{"formula": "Zr2S", "sg": "P63/mmc", "case": "under 7.5 GPa pressure", "xc": "r2SCAN meta-GGA", "change in volume [%]": -5.311}
{"formula": "Ni2AuSn4", "sg": "R-3m", "case": "under 16 GPa pressure", "xc": "r2SCAN meta-GGA", "change in volume [%]": -10.99}
{"formula": "TiMoTaC3", "sg": "P3m1", "case": "under 12 GPa pressure", "xc": "r2SCAN meta-GGA", "change in volume [%]": -3.518}
{"formula": "La2BiAs", "sg": "P4/mmm", "case": "under 2 GPa pressure", "xc": "r2SCAN meta-GGA", "change in volume [%]": -3.160}
{"formula": "YSc2Pd3", "sg": "P4/mmm", "case": "under 2.5 GPa pressure", "xc": "r2SCAN meta-GGA", "change in volume [%]": -2.096}
{"formula": "BaPbTiNbO6", "sg": "I4/mmm", "case": "at 4.5 GPa", "xc": "r2SCAN meta-GGA", "change in volume [%]": -2.295}
{"formula": "GeSb6S10", "sg": "R-3m", "case": "at 1 GPa", "xc": "r2SCAN+rVV10", "change in volume [%]": -2.491}
{"formula": "V3Cr3Sb2", "sg": "R32", "case": "under 5 GPa pressure", "xc": "r2SCAN meta-GGA", "change in volume [%]": -2.277}